Crystal, Symmetry, Method, Resistivity times mean free path along worst axis [×10⁻¹⁶ Ω m²]
SrAg4Si2, Cmmm, r2SCAN, 15.3